Calculated properties

Within rev-vdW-DF2, HgSbAs (C2/m, No. 12) is found to have a V/N of 27.2 Å3/atom. Within rVV10, CsIrS2 (R3m, No. 160) is found to have a V/N of 23.2 Å3/atom.